Simulation summary

| Crystal | Case | Method | Remark | Result |
|---|---|---|---|---|
| rutile TiO2 with 2 Sc for Ti and 1 O vacancy in 8 formula units | lowest arrangement found, (001) film at 0% biaxial strain, space group Imm2, the ideal rutile cell's axes a ≤ b, single domain at 0 K and fixed strain | r²SCAN+rVV10 with PBEsol's Born charges and ε∞ | this method missed its lab check; undoped rutile TiO2 comes out much too soft | smallest eigenvalue of the static dielectric tensor 19.1; middle eigenvalue of ε_static 39.3; largest principal component of the total (electronic + ionic) static dielectric tensor 55.7 |
| a-HfO2 with a surface OH coverage of 6.7 per nm² | reaction Ru(tmm)(CO)3 → Ru(tmm)(CO)2* + CO (Ru(tmm)(CO)3 = tricarbonyl(trimethylenemethane)ruthenium) at a full inhibitor layer of 3-hexyne (bound by hexyne + H* → C6H11*; 2.5 per nm²), 1.19 nm² cell | rev-vdW-DF2//r²SCAN+rVV10 | not checked against measurements; one patch of a glass that a learned potential made; the separated products may be too high | ΔE, separated reactants → separated products 2.28 eV |
| gas-phase ion-pair formation e⁻ + Mo(PhEt)2 → Mo(PhEt)⁻ + PhEt⁺ + e⁻ | PhEt: ethylbenzene | ωB97M-V//ωB97X-D3(BJ) | not checked against measurements | thermodynamic energy threshold E_thr at 0 K 11.71 eV |
| the gas-phase reaction [Al(vinyl)Cl2]2 → 2 Al(vinyl)Cl2 | - | a collision-limit estimate on CCSD(T)//PBE0-D3(BJ) | not checked against measurements | maximum possible log10 k∞ at 200 °C, k∞ in s⁻¹ 6.4; maximum possible log10 k∞ at 300 °C, k∞ in s⁻¹ 8.7; maximum possible log10 k∞ at 400 °C, k∞ in s⁻¹ 10.3 |